First-principles data

Calculations on Zn2GaAl5 (Cmcm) with DFT (r2SCAN) yield an average QTAIM atomic volume of Zn of 17.4 Å³, an average QTAIM atomic volume of Ga of 21.7 Å³ and an average QTAIM atomic volume of Al of 15.9 Å³.